GaNi₃ (I4/mmm), +0.75% uniaxial strain along [110] | HSE06 | atomic volume 11.1 Å^3/atom
Al₃CeCo₂ (P6/mmm) | r2SCAN (remark: doubtful) | polycrystalline shear wave velocity 3.374 km s⁻¹ | elastic Debye temperature θD 441.5 K